DFT results

r2SCAN+rVV10 run on β-Si3N4(0001) functionalized with NH2 at 6.0/nm² and NH at 6.0/nm², band of the bend of NH bonded to two Si (mixed with the wag of NH2 bonded to Si; the lower in wavenumber of 2 such; 9 modes per cell), 1.5 nm² cell (remark: such values missed their lab check in r2SCAN+rVV10) finished: lower end of the band's harmonic frequency range = 771 cm^-1, ω_harm (highest mode of the band) = 790 cm^-1
r2SCAN+rVV10 run on α-cristobalite SiO2(101) with 4.9 single silanols per nm², band of the bend of CH bonded to two C and Ru (mixed with the C-C stretch of CH bonded to two C and Ru; the 3rd highest in wavenumber of 5 such; 2 modes per cell) at the reacting site after the step O-H* + RuCp2 → O-Ru(C5H5)* + CpH, 1.6 nm² cell (remark: such values missed their lab check in r2SCAN+rVV10; the product may have lower forms) finished: lower end of the band's harmonic frequency range = 1052 cm^-1, ω_harm (highest mode of the band) = 1057 cm^-1
r2SCAN+rVV10 run on Si(001)-2×1 with adsorbed H on all spectator sites, band of the antisymmetric Si-H stretch of SiH3 bonded to Ge (4 modes per cell) at the reacting site after the step Si2H6(g) → SiH3* + SiH3* (at neighbouring atoms of two dimers in one row (bare Ge and bare Ge)), 2.4 nm² cell (remark: the product may have lower forms) finished: lower end of the band's harmonic frequency range = 2207 cm^-1, ω_harm (highest mode of the band) = 2222 cm^-1, ω_harm for an E-field along the surface normal = 2220 cm^-1, harmonic vibrational frequency (E ∥ surface) = 2213 cm^-1